Task: estimate the N12 result for KNa<sub>4</sub>CuO<sub>2</sub>Se in P4/mmm (uniaxially strained by -1.5% along [001]).
Answer: min. optical phonon freq. at Γ (imag. as negative) 74.29 1/cm, one-third of the trace of the high-frequency dielectric tensor 3.487, static refractive index n(0) averaged over directions 1.867 and n<sub>e</sub> − n<sub>o</sub> 0.030